Computed values

Sc2HfInC in P4/mmm by r2SCAN meta-GGA → intrinsic resistivity at 300 K 24.4 μΩ-cm
TaSe2 in P-6m2, -3% biaxial strain in the (0001) plane by r²SCAN+D3(BJ) → mean density of states in a window of roughly ±0.4 eV centred on E_F 0.612 states/eV per atom, energy relative to the unstrained structure 29.38 meV atom⁻¹, average in-plane stress (tensile positive) -7.423 GPa
SrCaAg₂Zn₂Si₄ in No. 21 by MACE-MPA-0 (machine-learned potential) → shear modulus (VRH average) 36.42 GPa, Young's modulus (Voigt–Reuss–Hill average) 92.32 GPa, polycrystalline Poisson's ratio ν (Hill average) 0.267, polycrystalline longitudinal sound velocity 4.781 km s⁻¹, transverse acoustic velocity v_T in polycrystalline form 2.694 km s⁻¹, Debye temperature from elastic constants 332.0 K
Ti₂RuCu in No. 225 by r2SCAN meta-GGA (remark: without LO-TO splitting) → top zone-centre optical mode 259 cm^-1